| crystal | symmetry | system | method | remark | result |
|---|---|---|---|---|---|
| C | No. 227 | under a constant hydrostatic pressure of 8 GPa, in tension along [111], other stresses relaxed, stress and strain counted from the hydrostatic state | r2SCAN meta-GGA | - | interatomic distance for the most elongated C–C neighbor pair under 12.5% tensile strain 1.774 Å; interatomic distance for the most elongated C–C neighbor pair under 13.2% tensile strain 1.794 Å; interatomic distance for the most elongated C–C neighbor pair under 13.8% tensile strain 1.809 Å; interatomic distance for the most elongated C–C neighbor pair under 14.4% tensile strain 1.829 Å; interatomic distance for the most elongated C–C neighbor pair under 15% tensile strain 1.856 Å |
| cleavage of the Y-O bond in Y(OH)2(H2O)-OSi(OH)3 (a model cluster for Y silicate) by aqueous HF | - | 3 further explicit waters, etchant at 1 mol/L, a path on which the metal first binds the new group | B3LYP-D4/C-PCM | this method missed its lab check; the metal has fewer neighbors than in many solids, so may react far more easily than its film; the metal may hold too few waters; ωB97M-V's barriers on metals are below measured ones; forms with a further bridge, which can be much lower, were left out | Gibbs energy change at 25 °C on going from the structure at the foot of the ωB97M-V barrier to the one at its top 41.4 kJ mol⁻¹ |
| gas-phase reaction SnMe3(iBu) → SnMe3 + iBu | - | - | CCSD(T)//PBE0-D3(BJ) | - | bond dissociation enthalpy at 298 K 285.5 kJ mol⁻¹ |
| gas-phase dissociation MoCp2(OH)⁻ → MoCp(OH)⁻ + Cp | - | - | ωB97M-V//ωB97X-D3(BJ) | not checked against measurements | dissociation energy D_0 3.57 eV |
| free-standing ZrO2 slab (parent phase: polar orthorhombic Pca21, orientation: (101), cation layers: 8) | - | polar axis c, with 1 × (O replaced by 2 Cl) on each face per 37 Å² cell, faces named by its polarization as cut | r2SCAN on r2SCAN+rVV10 geometries | not checked against measurements; the film left that phase as it relaxed, and what it became depends on the search | slab excess energy over the bulk crystal and isolated HCl and H2O at 0 K, divided by the combined area of both faces 0.541 J/m²; E_rel w.r.t. bulk monoclinic P21/c, HCl(g) and H2O(g) at 0 K 206.6 meV per cation; total-energy change per oxygen atom of the bare film replaced by 2 Cl, with uptake of HCl and release of H2O (exothermic if negative) -3.147 eV; E_vac(P+ face) − E_vac(P− face) 0.01 eV |
| loss of one F atom from adsorbed ZnF2 to the W(110) surface, leaving ZnF* and F* | - | - | optB88-vdW//rev-vdW-DF2 | the same calculation in rev-vdW-DF2 missed its lab check; an adsorbate has partly split; no saddle, as the path falls straight to the products | forward barrier on the proposed reaction coordinate, measured from the adsorbed reactant 0.03 eV |
| missing O atom near the interface of amorphous ZrO2 with amorphous SiO2 | - | 3.1 Å into the amorphous SiO2 from interface 1, at a site bonded to 2 Si | HSE06 hybrid DFT | one site in one model; shallow levels aren't counted | thermodynamically stable charge state with EF at the valence band maximum of amorphous ZrO2 2 e; q(EF = E_CBM), a-ZrO2 0.00 e |
| bare ruthenium(0001) | - | reaction HfCp(NMe2)3 → C11H22HfN3* + H* (by C-H scission; HfCp(NMe2)3 = (cyclopentadienyl)tris(dimethylamido)hafnium) at a full inhibitor layer of methanesulfonic acid (bound by MeSO3H → CH3SO3* + ½ H2; 5.7 per nm²), less one molecule per cell,, 1.57 nm² cell | rev-vdW-DF2//r2SCAN+rVV10 | not checked against measurements; the inhibitors move aside, over an unknown barrier | ETS − E(separated reactants) 0.70 eV; ETS − EIS, with the adsorbed state as initial state (IS) 1.27 eV; change in transition-state energy on inhibition, inhibited minus uninhibited, most favourable site on each surface 3.03 eV |
| gaseous AsMe2 | - | name: dimethylarsenic | ωB97X-D3(BJ) | - | distance from the arsenic centre to a ligand carbon atom 1.961 Å; ∠C–As–C 96 degrees |
| gas-phase dissociative electron attachment e⁻ + Mo(C4H6)(CO)3 → Mo(CO)3⁻ + 1,3-C4H6 | - | ligand: butadiene | ωB97M-V//ωB97X-D3(BJ) | not checked against measurements | 0 K thermochemical limit for the reaction 1.26 eV |
| a-InGaZnO (In:Ga:Zn = 4:2:3) | - | Zn atom (bonded to 4 O; 3.83 Å from the defect) at an O vacancy holding one H (charge -1; as H on metal; the missing O was bonded to 2 In and 2 Zn; nearest metals Zn at 1.8 Å, Zn at 1.9 Å, In at 2.1 Å, In at 2.5 Å and Zn at 3.6 Å) | r2SCAN meta-GGA | not checked against measurements; a learned potential made the glass; it may ionize in a larger cell; metals trap two of the electrons, and in HSE06 such forms are almost never as stable as charge +1; without the cell's charged background, about 0.2 eV higher per unit of positive charge; with the core hole its sign may differ | initial-state Zn 1s core-level binding energy shift relative to the Zn average in the defect-free film -0.15 eV; Zn 1s binding energy shift without final-state effects, relative to the same atom in the absence of the defect 0.24 eV |
| tetragonal (P42/nmc) Hf0.5Zr0.5O2:Sc with Sc at a cation-site fraction of 6.25% and compensating V_O at an O-site fraction of 1.56% | - | clamped to the polar phase's (111) plane at +2% biaxial strain, in its own lowest orientation, one quasi-random Hf15Zr15Sc2O63 cell | r2SCAN+rVV10 | the tetragonal cell is distorted, and is tetragonal only on average | mass density ρ 7.915 g/cm³; effective frequency of the polar phonons 240 cm⁻¹ |